| Compound | Space group | Case | Functional | Remark | Result |
|---|---|---|---|---|---|
| amorphous gallium-zinc oxide (1:5 Ga:Zn) | - | O atom (bonded to 1 Ga and 3 Zn at 1.85 to 2.24 Å), defect-free, quenched sample 3 | LAK on r²SCAN geometries | such values missed their lab check; a learned potential made the glass | nuclear quadrupole coupling constant C_Q of ¹⁷O 3.26 MHz |
| reaction Ir(Me-amd)(CO)2* → Ir(CO)2* + Me-amd* on Ir(111) precovered with 7.4 O per nm² | - | 1.61 nm² cell, Me-amd: N,N'-dimethylacetamidinate | r²SCAN+rVV10//rev-vdW-DF2 | the same calculation in rev-vdW-DF2 missed its lab check on clean surfaces' barriers; DFT didn't follow the whole path | activation barrier relative to the adsorbed reactant 1.02 eV; saddle-point energy with respect to the gaseous reactant -1.98 eV |
| a-InGaZnO (In:Ga:Zn = 2:1:3) | - | O atom (bonded to 4 Zn; 3.36 Å from the defect) at interstitial H (charge -1; as a hydroxyl; nearest metals Zn at 2.5 Å, In at 2.7 Å, Zn at 2.7 Å, Zn at 2.8 Å and In at 3.1 Å) | r2SCAN | such values missed their lab check; a learned potential made the glass; metals trap two of the electrons, and in HSE06 such forms are almost never as stable as charge +1; includes a lasting rearrangement of the glass | nuclear quadrupole coupling constant C_Q of ¹⁷O 1.38 MHz; EFG tensor asymmetry 0.72 |
| dimerized Ge(100) (2×1) fully covered by OH/H pairs, one per dimer, with the OH groups in line along one side of the row | - | C atom (in C5H5Mg; bonded to H, 2 C and Mg; one of 5 alike) of the adsorbed product of the step O-H* + MgCp2 → O-Mg(C5H5)* + CpH, coverage 0.78 per nm² | PBEsol ΔSCF on r²SCAN+rVV10 geometries | not checked against measurements; the product may have lower forms | shift in carbon 1s binding energy from that of carbon bonded to H, 2 C and Mg in gaseous bis(cyclopentadienyl)magnesium -1.38 eV |
| AlN | - | Ga_{Al}–V_{N} center, charge -2, spin 1/2, about Cs symmetry, nucleus: Ga with 3 N at 2.03 to 2.06 Å, part of the defect, 2.75 Å from the atom with the most spin | r²SCAN on HSE06 geometries | the isotropic part lacks core polarization; in a test radical the isotropic part was over 25% off the all-electron value | isotropic hf interaction constant a of ⁶⁹Ga -38.7 MHz; dipolar hyperfine coupling T(⁶⁹Ga) (A∥ = A_iso + 2T) -14.5 MHz |
| hydroxyl-terminated α-Al2O3(0001), 15.3 bridging OH per nm² | - | reaction O-H* + VO(OiPr)3 → O-VO(OiPr)2* + iPrOH (first ligand exchange), 1.37 nm² cell | HSE06-D3(BJ)//r²SCAN+rVV10 | r2SCAN+rVV10 missed its lab check on barriers | activation energy from the adsorbed state 1.16 eV; transition-state energy relative to the separated reactants -0.48 eV; reverse barrier from the adsorbed products 0.55 eV; maximum uphill energy along the full pathway through desorption, from any state to any later one 1.16 eV |
| hydroxylated monoclinic HfO2(-111), with 2.3 terminal OH and 2.3 bridging OH per nm² | - | Si atom (in C2H6ClSi; bonded to 2 C and Cl, and to O of the surface) of reacted SiMe2Cl2 (split into C2H6ClSi (on Hf and O) and Cl (on Hf)), coverage 0.76 per nm² | HSE06 ΔSCF on r²SCAN+rVV10 geometries | its lab check passed, but had no case like this; other products may be lower | binding energy Eb of the silicon 2p3/2 level with respect to the vacuum level of the surface without adsorbates (calibrated to one measured line) 106.70 eV |
| HF2⁻-induced splitting of the Si–N bond of the water-solvated silicon nitride cluster SiF3-NHSiH3 | - | 1 further explicit water, etchant at 1 mol/L, associative path | LC-ωPBE-D3(BJ)/SMD//B3LYP-D4 | this method missed its lab check; the vibrations don't confirm a saddle; with so few waters the separated reactants lie too high, so the etchant seems too reactive | Gibbs energy of activation Δ‡G for TS1 measured from the isolated reactants (formation of the Si-F bond, 25 °C) 27.2 kJ mol⁻¹ |
| amorphous In2O3 | - | O atom (bonded to 3 In; to 4 In without the defect; 3.68 Å from the defect) at interstitial H (charge -1; as H on metal; nearest metals In at 1.8 Å, In at 2.0 Å, In at 3.1 Å, In at 3.2 Å and In at 3.2 Å) | HSE06 on r²SCAN geometries | such values missed their lab check; a learned potential made the glass; usually not the lowest form at this charge | nuclear quadrupole coupling constant C_Q of ¹⁷O 3.63 MHz |
| the reaction HfCp2Cl2(g) + 11/3 SiH2Cl2(g) → HfSi(s) + 5/3 CpH(g) + 5/3 SiHCl3(g) + SiCl2(g) + 5/6 C2H4(g) + 7/3 HCl(g) | - | - | optB88-vdW//rev-vdW-DF2 | this method missed its lab check, putting depositions too far uphill | E_elec(products) − E_elec(reactants) 5.37 eV; reaction free energy at 200 °C with each gas at 1 bar 3.40 eV; reaction free energy at 300 °C with each gas at 1 bar 2.99 eV; reaction free energy at 400 °C with each gas at 1 bar 2.59 eV |
| Mo(CH2CHCHCH2)3* → Mo(CH2CHCHCH2)2(CH2CHCCH2)* + H* on Mo(110) precovered with 9.1 CO/nm² | - | 1.75 nm² cell | harmonic transition-state theory on rev-vdW-DF2 | this method missed its lab check on clean surfaces' barriers; the program warned about an electronic state; includes a transfer of charge that depends on the cell, and is probably overstated; may be too fast, as any rise to the separated fragments isn't counted | log10 of the forward rate constant in s⁻¹ at 200 °C 2.6; log10 of the forward rate constant in s⁻¹ at 300 °C 4.1; log10 of the forward rate constant in s⁻¹ at 400 °C 5.2 |
| hexagonal WC | P-6m2 | WC-type structure, in uniaxial strain normal to (10-10), lateral lattice held | r2SCAN | - | volume strain εV in tension at ε = 18% 18.0 %; volume strain εV in tension at ε = 21% 21.0 %; volume strain εV in tension at ε = 24% 24.0 %; volume strain εV in tension at ε = 27% 27.0 % |
| amorphous In-Ga oxide (In:Ga = 1:1) | - | In atom (bonded to 5 O; 3.72 Å from the defect) at an O vacancy holding one H (charge -1; as H on metal; the missing O was bonded to 2 In and 1 Ga; nearest metals Ga at 1.9 Å, In at 2.3 Å, In at 2.5 Å, In at 3.6 Å and Ga at 3.7 Å) | r2SCAN | not checked against measurements; a learned potential made the glass; it may ionize in a larger cell; metals trap two of the electrons, and in HSE06 such forms are almost never as stable as charge +1; without the cell's charged background, about 0.2 eV higher per unit of positive charge; with the core hole its sign may differ | ΔEB(In 1s, initial state) with respect to the pristine-film In average -0.06 eV; In 1s BE shift (initial state only, same atom, defective minus pristine) 0.05 eV |
| F-modified Al(111) (3.6 F nm⁻² added to the bare surface) | - | recoil ejection of AlF from the surface, kick along the outward normal to the group AlF as a whole with ligands that it shared with its neighbours, which has 8 Al-Al and 1 F-Al bonds to the surface and whose Al lies 3.72 Å below the highest atom, 0.83 nm² cell at 0 K, one trajectory after a recoil of 4.942 eV | r²SCAN molecular dynamics | - | highest force resisting detachment of AlF from the surface 2.67 eV/Å; outward normal displacement Δz of AlF at the force maximum 1.01 angstrom; AlF exit angle relative to the normal as it clears the surface 11 °; surface-parallel component of the AlF translational energy at escape 0.01 eV; rovibrational kinetic energy of AlF as it clears the surface 0.52 eV; kinetic energy in the slab upon escape of the AlF species 0.70 eV |
| β-Si3N4(0001) (NH2: 6.0 nm⁻², NH: 6.0 nm⁻²) | - | gain peak (mostly the N-H stretch of weakly hydrogen-bonded NH2 bonded to Hf and Si; the higher in wavenumber of 2 such) in the infrared difference spectrum (after less before, reacting groups only, field normal to the surface, 20 cm-1 line width) of the step N-H* + HfI4 → N-HfI3* + HI, 1.5 nm² cell | r²SCAN+rVV10 | not checked against measurements; the product may have lower forms | gain in integrated IR intensity per cell, taken as that of one line of matching height 42 km/mol |
| Ni at the Ir/TaN coincidence phase boundary, (111) plane of Ir against the Ta-terminated (0001) plane of WC-type TaN | - | one solute atom per 1.02 nm², matched at 16:13 surface cells, rotated by 13.9°, TaN strained by 2.7% and 2.7% | r2SCAN | this method missed its lab check; an idealized interface, with no sites tried inside the TaN; the host has moments that may be an artifact; the conductor would break within itself first | Rice-Wang ΔW_sep per solute, solute retained on the cleaved TaN surface (< 0 embrittling) -0.18 eV; areal change in work of separation caused by the solute (negative if embrittling), solute on the TaN fracture surface -0.03 J m⁻² |
| 6-cation-layer free-standing (001) slab of α-PbO2-structured TiO2 (Pbcn) | - | indexed on a 4.5 × 5.5 × 4.9 Å cell, 2×1 cell, with 2 HF taken up on each face per 50 Å² cell | one-shot HSE06 on r²SCAN+rVV10 orbitals and geometries | not checked against measurements; these methods wrongly put other TiO2 phases below rutile | total energy referenced to the bulk P42/mnm rutile phase and isolated HF molecules (T = 0 K) 10.7 meV per cation; E_rel of the parent bulk (ref. bulk rutile, P42/mnm) -8.7 meV per cation |
| MgO | Fm-3m | Al on Mg's site next to Na on Mg's site, charge 0, atom: Na with 6 O at 2.21 to 2.22 Å, part of the defect | HSE06 ΔSCF on r²SCAN geometries | such values missed their lab check, which had only other elements | Na 1s core-level binding energy shift relative to substitutional Na on the Mg site in charge state -1 0.41 eV |
| CF2C(O)CC(CF3)O adsorbed on Rh(100) | - | - | rev-vdW-DF2 | this method missed its lab check | formation energy relative to H2O(g), CH4(g), HF(g) and H2(g) 8.28 eV |
| a-InGaZnO (In:Ga:Zn = 5:1:6) | - | O atom (bonded to 4 Zn; 3.42 Å from the defect) at interstitial H (charge -1; as a hydroxyl; nearest metals Zn at 2.6 Å, In at 2.7 Å, Ga at 2.8 Å, Zn at 2.8 Å and In at 2.8 Å) | LAK on r²SCAN geometries | such values missed their lab check; a learned potential made the glass; it may ionize in a larger cell; metals trap two of the electrons, and in HSE06 such forms are almost never as stable as charge +1 | nuclear quadrupole coupling constant C_Q of ¹⁷O -1.89 MHz |
| gaseous IrBr | - | name: iridium monobromide | binary-encounter-Bethe (BEB) theory on G0W0 levels//ωB97X-D3(BJ) | not checked against measurements | total electron ionization cross section at 10 eV 0.395 Å²; total electron ionization cross section at 12 eV 1.54 Å²; total electron ionization cross section at 15 eV 3.71 Å²; total electron ionization cross section at 20 eV 6.55 Å²; total electron ionization cross section at 30 eV 9.77 Å²; total electron ionization cross section at 50 eV 11.8 Å² |
| clean Co(0001) | - | C atom (bonded to 2 H and 2 C) of intact adsorbed EtCOOH, coverage 1.19 per nm² | r²SCAN ΔSCF on r²SCAN+rVV10 geometries | not checked against measurements; the hole is probably overscreened in this small cell; a charge-transfer final state, so the main line may lie higher | core-level C 1s binding-energy shift (relative to C bonded to 2 H and 2 C in gaseous EtCOOH, after adding the adsorbate-free surface's work function) -0.31 eV; final-state (screening) part of the C 1s shift (relative to C bonded to 2 H and 2 C in gaseous EtCOOH, after adding the adsorbate-free surface's work function) -1.93 eV |
| gallium on the silicon site near the interface of Si3N4 on polar-face GaN | - | 0.8 Å into the amorphous Si3N4 from interface 2, the N face, (000-1), of GaN against Si3N4, at a site bonded to 4 N | r2SCAN | one site in one model; shallow levels aren't counted | charge state stable throughout the band gap of GaN -1 e |
| alpha-quartz SiO2 | - | Zr_{Si}–Cu_{i} center, charge +2, spin 1/2, about C1 symmetry, nucleus: O with 2 Si at 1.68 Å and 1 Cu at 1.92 Å, 1.92 Å from the atom with the most spin | HSE06 | - | ¹⁷O principal hyperfine coupling constant (smallest in magnitude) -20.8 MHz; ¹⁷O principal hyperfine coupling constant (middle by magnitude) -20.9 MHz; principal component of A(¹⁷O) with the largest absolute value -46.8 MHz; core contribution to the ¹⁷O Fermi contact term 5.82 MHz |
| decomposition of SiH3Cl* to SiH2Cl* + H* on Ru/Si-terminated RuSi(110) in the CsCl structure type, preloaded with 14.4 Si/nm² | - | 0.97 nm² cell | rev-vdW-DF2 | this method missed its lab check on clean surfaces' barriers | activation barrier relative to the adsorbed reactant 0.74 eV; saddle-point energy with respect to the gaseous reactant 0.42 eV |
| fifth intermediate in the aqueous cleavage of the Si-N bond of Si(OSiH3)(NH2)2-NHSiH3 (a cluster model of silicon oxynitride) by two HF | - | 3 further explicit waters, etchant at 1 mol/L, its parts already together, associative path; at this point: adduct | B3LYP-D4/C-PCM | - | internuclear distance of the scissile Si–N bond to the leaving group 1.968 angstrom; internuclear separation R(Si–F) of the new bond 1.719 angstrom; bond angle between the newly attached and departing groups 87 ° |
| beta-Ga2O3 | - | Hf_{Ga}–V_{Ga} center, charge -2, on the Ga site with 4 O at 1.84 to 1.87 Å, atom: O with 3 Ga at 1.89 to 1.94 Å, 2.0 Å from the defect | r²SCAN ΔSCF | such values missed their lab check | O 1s binding energy shift with respect to the corresponding site in the pristine bulk -1.89 eV; O 1s core-level shift with respect to the site-averaged pristine bulk value -1.78 eV; O 1s BE shift due to initial-state effects, relative to the same lattice site in the pristine bulk -1.96 eV; final-state relaxation contribution to the O 1s BE shift from the perfect-lattice value at the same site 0.07 eV |
| a-InGaZnO (In:Ga:Zn = 3:1:2) | - | Zn atom (bonded to 4 O and 1 H; to 4 O without the defect; 1.84 Å from the defect) at an O vacancy holding one H (charge -1; as H on metal; the missing O was bonded to 1 In and 2 Zn; nearest metals Zn at 1.8 Å, Zn at 2.0 Å, In at 2.1 Å, In at 3.3 Å and Ga at 3.4 Å) | r2SCAN | such values missed their lab check; a learned potential made the glass; it may ionize in a larger cell; metals trap two of the electrons, and in HSE06 such forms are almost never as stable as charge +1 | ⁶⁷Zn NMR quadrupolar coupling parameter C_Q -17.5 MHz; EFG tensor asymmetry 0.72 |
| α-Ga2O3 (R-3c) with H/(H+O) = 2.08% (1.3×10²¹ cm⁻³) | - | periodic array of neutral dopants, at the undoped r2SCAN lattice, no spin-orbit coupling | LAK on r²SCAN geometries | not checked against measurements; the Fermi level is uncertain | EF − E_CBM 0.890 eV |
| an adatom of Pt on free-standing monolayer 1T-HfSe2 | - | - | rev-vdW-DF2 | depends on the cell's size; such values missed their lab check | (-/2-) level relative to the valence band maximum 0.99 eV; (-/2-) level's depth below the conduction band minimum -0.42 eV; (-1/-2) charge transition level relative to the vacuum level -4.70 eV |
| a-InGaZnO (In:Ga:Zn = 1:1:4) | - | O atom (of those within 4 Å) whose 1s level changes most at an O vacancy (charge 0) | r²SCAN with a full core hole | such values missed their lab check; a learned potential made the glass; some sites may ionize in a larger cell; some sites include a lasting rearrangement of the glass | chemical shift of the O K absorption edge onset relative to the same atom with no defect (top of the range over 25 sites) 0.86 eV; 1σ scatter of the energy shift of the O K-edge XAS onset over 25 sites 0.32 eV; O K-edge XAS onset shift vs. the same atom without the defect (mean of the 5 sites with 1 Ga and 3 Zn nearest neighbors) -0.16 eV; O K-edge XAS onset shift vs. the same atom without the defect (mean of the 3 sites with 2 In and 2 Zn nearest neighbors) -0.11 eV; averaged shift in the absorption threshold energy of the O K edge relative to the same atom without the defect, 3 sites bonded to 1 In, 1 Ga and 2 Zn -0.17 eV; mean change in the O K-edge absorption threshold of each atom on introducing the defect, over the 5 O atoms bonded to 4 Zn -0.31 eV |
| saddle point for the gas-phase Al(C2H5)Cl2 + HCl → AlCl3 + C2H6 protonolysis reaction | - | singlet path | ωB97X-D3(BJ) | - | r(H–C) for the bond being formed 1.65 angstrom; H–C Mayer bond order (forming bond) 0.18 |